Calculated properties

A neutral missing Sn atom in orthorhombic Sn2Ge3SiN8 (Imm2) (supercell size: 28 atoms, reference: pure elements) was studied in rVV10 (remark: doubtful: it includes the strain energy of another functional's geometry), where its ΔE_f equals 5.53 eV.
Within r2SCAN, a neutral missing Tl atom (site 1 of 2) in tetragonal Tl6SI4 (P4/mnc) (supercell size: 44 atoms, reference: pure elements) is found to have a ΔE_f of 1.89 eV.
A neutral missing Se atom (site 3 of 5) in orthorhombic SnGe7Se7Te (Pmm2) (supercell size: 32 atoms, reference: pure elements) was studied in PBEsol (remark: doubtful), where its ΔE_f equals 1.93 eV.
Within r2SCAN, a neutral missing Te atom (site 2 of 2) in rhombohedral Co2PdNiTe6 (R3) (supercell size: 30 atoms, reference: pure elements) (remark: doubtful: it relaxed to a cell whose proportions differ from the given one's by over 8%) is found to have a ΔE_f of 1.51 eV.
A neutral Cl vacancy in TiClI2 (Ama2) (32-atom cell, from the pure elements) was studied in r2SCAN (remark: doubtful: it includes the strain energy of another functional's geometry), where its ΔE_f equals 2.73 eV.
Within r2SCAN, a neutral missing Ni atom (11-fold site) in hexagonal HfNi6Si4 (P-6m2) (supercell size: 33 atoms, reference: pure elements) is found to have a ΔE_f of 1.71 eV.
A neutral Li-on-Sb antisite in cubic Li2PdSb (F-43m) (supercell size: 32 atoms, reference: pure elements) was studied in vdW-DF3-opt1 (remark: doubtful: it includes the strain energy of another functional's geometry), where its ΔE_f equals 1.53 eV.
A neutral O vacancy in LaGaOSe2 (Pca21) (40-atom cell, from the pure elements) was studied in MS1 (remark: doubtful: it includes the strain energy of another functional's geometry), where its ΔE_f equals 5.79 eV.
Within MACE-MPA-0 (machine-learned potential), a neutral Hf-on-Pt antisite (site 1 of 5) in MgHfPt14 (P4/mmm) (32-atom cell, from the pure elements) is found to have a ΔE_f of -4.17 eV.
A neutral missing Au atom (site 2 of 2) in rhombohedral Ba6PtAu2P (R3) (supercell size: 40 atoms, reference: pure elements) was studied in r2SCAN, where its ΔE_f equals 1.33 eV.
Within PET-OMat-S (machine-learned potential), a neutral missing Sb atom (site 1 of 2) in monoclinic Sn2Sb2Te5 (Cm) (supercell size: 36 atoms, reference: pure elements) is found to have a ΔE_f of 0.83 eV.
A neutral missing Co atom in tetragonal CoPtZn2 (P4/mmm) (supercell size: 32 atoms, reference: pure elements) was studied in r2SCAN+rVV10, where its ΔE_f equals 0.82 eV.